Simulation summary

* K2LiBi in Cmcm: DFT-r2SCAN Debye temperature ΘD from the average sound velocity 158.9 K
* CoRu2 in Cmcm: DFT-PBEsol Debye temperature ΘD from the average sound velocity 563.9 K